Calculated properties

When the MgCu2-type BaRh2 (100) surface (2 Rh termination above Ba) is calculated with r2SCAN, the work function φ is 3.26 eV.

We ran r2SCAN on the YMgAl (10-10) surface in P-62m, No. 189 (Al termination above Y) and found that its work function φ is 3.92 eV.

When the stannite-type Cu2HgGeTe4 (112) surface (Cu2HgGe termination above Te) is calculated with r2SCAN+rVV10, the work function φ is 4.49 eV.

When the Y3SiS2 (011) surface in Immm, No. 71 (Y termination above Si) is calculated with r2SCAN, the work function φ is 2.84 eV.

When the (0001) surface of Hf6FeGa2 in P-62m (ending in Hf3Fe over Hf3Ga2) is calculated with r2SCAN, the work function φ is 3.38 eV.

We ran r2SCAN+rVV10 on the SiTe3 (001) surface in Pnma, No. 62 (SiTe3 termination above SiTe3) and found that its work function φ is 5.00 eV.

We ran r2SCAN on the (10-11) surface of Ca2Ni7 in R-3m (ending in Ni over Ca, Ni and Ca) and found that its work function φ is 3.18 eV.

When the DyMn12 (101) surface in I-4m2, No. 119 (Mn termination above 2 Mn) is calculated with r2SCAN, the work function φ is 4.08 eV.

When the (0001) surface of LaYPt2Ga2 in P-3m1 (ending in half a plane of La over PtGa) is calculated with r2SCAN, the work function φ is 2.04 eV.

When the YTaN2 (100) surface in Pnma, No. 62 (YTa termination above N) is calculated with r2SCAN, the work function φ is 3.80 eV.

We ran r2SCAN+rVV10 on the (01-12) surface of Sb3Se4 in R-3m (ending in Se over Se and Sb) and found that its work function φ is 4.45 eV.

We ran r2SCAN+rVV10 on the HgIn4Te2Se (100) surface in P2/m, No. 10 (2 In termination above 2 Te) and found that its work function φ is 4.26 eV.

When the (100) surface of PrV2Al20 in Fd-3m (ending in 2 Al over PrAl4) is calculated with r2SCAN, the work function φ is 4.11 eV.

When the Heusler MgNi2In (111) surface (Mg termination above Ni) is calculated with r2SCAN, the work function φ is 3.39 eV.

We ran r2SCAN on the GeMoO4 (110) surface in I41md, No. 109 (2 O termination above GeMo) and found that its work function φ is 5.51 eV.

We ran r2SCAN on the FeNi (20-1) surface in C2/m, No. 12 (Ni termination above Fe) and found that its work function φ is 4.37 eV.

When the inverse Heusler Fe2CoSi (111) surface in F-43m, No. 216 (half a layer of Fe termination above Si) is calculated with r2SCAN, the work function φ is 4.15 eV.

When the Ag2F5 (001) surface in P-1, No. 2 (F termination above F and 2 Ag) is calculated with r2SCAN, the work function φ is 7.70 eV.

We ran r2SCAN+rVV10 on the (10-10) surface of Sr5Bi3 in P63/mcm (ending in Sr over Sr and Bi) and found that its work function φ is 2.64 eV.

We ran r2SCAN on the LaMg4Cu (0001) surface in P-62m, No. 189 (LaMgCu termination above 3 Mg) and found that its work function φ is 3.09 eV.

When the Y2FeGa8 (100) surface in P4/mmm, No. 123 (5 Ga termination above Y2FeGa3) is calculated with r2SCAN, the work function φ is 4.39 eV.

When the LaRu2Ge2 (001) surface in I4/mmm, No. 139 (La termination above Ge) is calculated with r2SCAN, the work function φ is 1.96 eV.

We ran r2SCAN on the pyrite-type PtN2 (110) surface (PtN2 (out of Pt2N2) termination above N) and found that its work function φ is 4.56 eV.

When the Mn3GaN (110) surface in Pm-3m, No. 221 (MnGaN termination above 2 Mn) is calculated with r2SCAN, the work function φ is 4.23 eV.